Within r²SCAN, orthorhombic IrNbB (Pnma) is found to have a calculated band gap Eg of 0.00 eV.

Within HSE, monoclinic SnMgF4 (C2/c) is found to have a calculated band gap Eg of 4.53 eV.